Li2ThGeSeS3 (space group Pm) was studied in HSE (remark: doubtful: the cell and its end members may not have kept one structure), where its ΔH_mix relative to Li2ThGeSe4 (P2/m) and Li2ThGeS4 (P2/m) equals 6.962 meV per atom.